Calculated properties

[r2SCAN] InP in F-43m, Mn on In's site at the In core of the 90° Shockley partial, Burgers vector 1/6⟨112⟩, line along ⟨110⟩, glide plane (111), core structure: glide set, with the double-period reconstruction, one defect per 16.7 Å of line (remark: not checked against measurements): Fermi level above the bulk VBM at which the defect in the bulk changes between charge states 0 and -1 = 0.17 eV